Simulation summary

1. CaHgGe(210) surface (No. 62): r2SCAN+rVV10 workfunction 3.83 eV
2. Mn3Ni4Ge(101) surface (No. 123): r2SCAN meta-GGA workfunction 4.16 eV
3. MAX-phase V2GaC(10-10) surface: r2SCAN meta-GGA workfunction 4.31 eV
4. V3CoNi2Si3(011) surface (No. 14): r2SCAN meta-GGA workfunction 4.28 eV
5. Rh2RuO6(103) surface (No. 136): r2SCAN meta-GGA workfunction 5.60 eV
6. LaGaAl(11-22) surface (No. 187): r2SCAN meta-GGA workfunction 3.59 eV
7. CrCoAl2 (P4/mmm), (102) surface: r2SCAN meta-GGA workfunction 4.65 eV
8. Fe5Al4(301) surface (No. 139): r2SCAN meta-GGA workfunction 4.62 eV
9. Ti6Ge5(010) surface (No. 72): r2SCAN meta-GGA workfunction 4.45 eV
10. Ti2VGa(331) surface (No. 225): r2SCAN meta-GGA workfunction 3.79 eV
11. Zr4O(041) surface (No. 64): r2SCAN meta-GGA workfunction 3.76 eV
12. ScCoPdSn (P4/nmm), (100) surface: DFT (PBEsol) workfunction 3.96 eV